| Formula | Space group | Theory | Result |
|---|---|---|---|
| orthorhombic Ti₃Sn | - | r2SCAN | net transport spin polarization along the majority-spin direction 0.00 %; minimum directional plasma frequency 1.34 eV; plasma frequency maximized over polarization directions 1.98 eV; ρλ product 34.2 10⁻¹⁶ Ω m²; best-axis ρλ product 27.1 10⁻¹⁶ Ω m²; ρλ figure of merit along the least favorable axis 56.5 10⁻¹⁶ Ω m² |
| Sn₅As₆ | R3̄m | r2SCAN | net transport spin polarization along the majority-spin direction 0.00 %; minimum directional plasma frequency 4.00 eV; plasma frequency maximized over polarization directions 5.25 eV; ρλ product 17.3 10⁻¹⁶ Ω m²; best-axis ρλ product 15.1 10⁻¹⁶ Ω m²; ρλ figure of merit along the least favorable axis 24.3 10⁻¹⁶ Ω m² |
| ZnAl₄ | R3̄m | r2SCAN | net transport spin polarization along the majority-spin direction 0.00 %; minimum directional plasma frequency 10.48 eV; plasma frequency maximized over polarization directions 10.68 eV; ρλ product 6.4 10⁻¹⁶ Ω m²; best-axis ρλ product 6.3 10⁻¹⁶ Ω m²; ρλ figure of merit along the least favorable axis 6.7 10⁻¹⁶ Ω m² |
| Ni₂TiTe₂ | Pmma | r2SCAN | net transport spin polarization along the majority-spin direction 0.00 %; minimum directional plasma frequency 0.62 eV; plasma frequency maximized over polarization directions 3.54 eV; ρλ product 25.3 10⁻¹⁶ Ω m²; best-axis ρλ product 15.6 10⁻¹⁶ Ω m²; ρλ figure of merit along the least favorable axis 218.4 10⁻¹⁶ Ω m² |
| BaAu₂Ga₂ | I4/mmm | r2SCAN+rVV10 | net transport spin polarization along the majority-spin direction 0.00 %; root mean square Fermi velocity 6.74 10⁵ m/s; minimum directional plasma frequency 3.88 eV; ρλ product 12.1 10⁻¹⁶ Ω m²; best-axis ρλ product 9.7 10⁻¹⁶ Ω m²; ρλ figure of merit along the least favorable axis 24.6 10⁻¹⁶ Ω m² |
| LiTi₃S₄ | P3̄m1 | r2SCAN | net transport spin polarization along the majority-spin direction 0.00 %; minimum directional plasma frequency 1.22 eV; plasma frequency maximized over polarization directions 2.26 eV; ρλ product 28.0 10⁻¹⁶ Ω m²; best-axis ρλ product 21.9 10⁻¹⁶ Ω m²; ρλ figure of merit along the least favorable axis 62.1 10⁻¹⁶ Ω m² |
| V5P3N | P63/mcm | r2SCAN | net transport spin polarization along the majority-spin direction 0.00 %; minimum directional plasma frequency 2.07 eV; plasma frequency maximized over polarization directions 3.08 eV; ρλ product 18.6 10⁻¹⁶ Ω m²; best-axis ρλ product 12.4 10⁻¹⁶ Ω m²; ρλ figure of merit along the least favorable axis 24.9 10⁻¹⁶ Ω m² |
| ordered In₀.₅Ga₀.₃₇₅Al₀.₁₂₅ | I4/mmm | r2SCAN+rVV10 | net transport spin polarization along the majority-spin direction 0.00 %; root mean square Fermi velocity 14.63 10⁵ m/s; minimum directional plasma frequency 10.05 eV; ρλ product 7.3 10⁻¹⁶ Ω m²; best-axis ρλ product 7.2 10⁻¹⁶ Ω m²; ρλ figure of merit along the least favorable axis 7.5 10⁻¹⁶ Ω m² |
| InTe | Fm-3m | r2SCAN+rVV10 | net transport spin polarization along the majority-spin direction 0.00 %; root mean square Fermi velocity 11.09 10⁵ m/s; minimum directional plasma frequency 6.77 eV; ρλ product 12.0 10⁻¹⁶ Ω m²; best-axis ρλ product 12.0 10⁻¹⁶ Ω m²; ρλ figure of merit along the least favorable axis 12.0 10⁻¹⁶ Ω m² |
| NaY₂S₃ | P6₃/mmc | r2SCAN | net transport spin polarization along the majority-spin direction 3 %; minimum directional plasma frequency 0.88 eV; plasma frequency maximized over polarization directions 3.10 eV; ρλ product 33.9 10⁻¹⁶ Ω m²; best-axis ρλ product 23.6 10⁻¹⁶ Ω m²; ρλ figure of merit along the least favorable axis 257.7 10⁻¹⁶ Ω m² |
| LiSn₄ | P6̄m2 | r2SCAN | net transport spin polarization along the majority-spin direction 0.00 %; minimum directional plasma frequency 6.85 eV; plasma frequency maximized over polarization directions 9.13 eV; ρλ product 8.7 10⁻¹⁶ Ω m²; best-axis ρλ product 7.7 10⁻¹⁶ Ω m²; ρλ figure of merit along the least favorable axis 11.8 10⁻¹⁶ Ω m² |
| AuGa | Pnma | r2SCAN+rVV10 | net transport spin polarization along the majority-spin direction 0.00 %; root mean square Fermi velocity 10.70 10⁵ m/s; minimum directional plasma frequency 5.28 eV; ρλ product 13.6 10⁻¹⁶ Ω m²; best-axis ρλ product 9.9 10⁻¹⁶ Ω m²; ρλ figure of merit along the least favorable axis 19.5 10⁻¹⁶ Ω m² |
| KZn₂Bi₂ | I4/mmm | r2SCAN+rVV10 | net transport spin polarization along the majority-spin direction 0.00 %; root mean square Fermi velocity 10.38 10⁵ m/s; minimum directional plasma frequency 0.81 eV; ρλ product 26.2 10⁻¹⁶ Ω m²; best-axis ρλ product 17.7 10⁻¹⁶ Ω m²; ρλ figure of merit along the least favorable axis 767.2 10⁻¹⁶ Ω m² |
| ScCoSb | F4̄3m | r2SCAN | net transport spin polarization along the majority-spin direction 0.00 %; minimum directional plasma frequency 3.05 eV; plasma frequency maximized over polarization directions 3.05 eV; ρλ product 14.9 10⁻¹⁶ Ω m²; best-axis ρλ product 14.9 10⁻¹⁶ Ω m²; ρλ figure of merit along the least favorable axis 14.9 10⁻¹⁶ Ω m² |
| Sr₅Bi₃O₁₂ | P1̄ | r2SCAN | net transport spin polarization along the majority-spin direction 0.00 %; minimum directional plasma frequency 0.32 eV; plasma frequency maximized over polarization directions 1.79 eV; ρλ product 85.6 10⁻¹⁶ Ω m²; best-axis ρλ product 38.3 10⁻¹⁶ Ω m²; ρλ figure of merit along the least favorable axis 927.7 10⁻¹⁶ Ω m² |
| TaC | P6₃/mmc | r2SCAN | net transport spin polarization along the majority-spin direction 0.00 %; minimum directional plasma frequency 3.02 eV; plasma frequency maximized over polarization directions 3.12 eV; ρλ product 26.6 10⁻¹⁶ Ω m²; best-axis ρλ product 25.6 10⁻¹⁶ Ω m²; ρλ figure of merit along the least favorable axis 27.1 10⁻¹⁶ Ω m² |